When LuNbSe4 (space group P-6m2) is calculated with LDA (VWN), the density of states within about 0.2 eV of the Fermi energy is 1.068 states/eV per atom.
We ran PBE on V3C2F (space group P-4m2) (+2.4% biaxial strain in the (001) plane) and found that its unit-cell parameter a is 2.844 Å, its c is 7.942 Å, its density is 5.063 g/cm³, its ⟨d_NN⟩ is 2.118 Å, its minimum first-shell distance around V is 2.058 Å and its distance from V to its farthest first-shell neighbor is 2.233 Å.
When tetragonal YSc2InN4 (space group No. 119) is calculated with PBE, the calculated band gap is 0.8 eV.
When Cd6TeS3Se2 (space group Cm) (+1% biaxial strain in the (001) plane) is calculated with r²SCAN, the calculated band gap is 1.0 eV.
We ran LDA (VWN) on orthorhombic PdCoGe2 (space group No. 31) and found that its density of states within about 0.2 eV of the Fermi energy is 0.391 states/eV per atom.
When orthorhombic Sr4V2CO9 (space group No. 44) is calculated with PBE+U, the max. atomic spin moment m_s is 1.910 μ_B.
As measured, K2PtCl4 (P4/mmm) has a formation enthalpy of -1064 kJ/mol. When tetragonal dipotassium tetrachloroplatinate (K2PtCl4) (space group No. 123) is calculated with PBEsol, the E_f is -1.4 eV/atom.
We ran PBE on hexagonal WVSb2 (space group No. 187) and found that its E_f is 0.4 eV/atom.
When HgCdTe2 (space group F-43m) is calculated with rev-vdW-DF2, the E_f is -0.3 eV/atom.
When tetragonal YMn8Zn3 (space group No. 141) is calculated with PBE, the unit-cell parameter a is 9.910 Å and the c is 6.483 Å.
When monoclinic ordered SnS0.75Se1.25 (space group No. 8) (-3% biaxial strain in the (010) plane) is calculated with LDA, the volume is 22 A^3/atom.
We ran PET-MAD-S 1.6 (machine-learned potential) on SnSe2O6 (space group Pa-3) and found that its volume is 15 A^3/atom.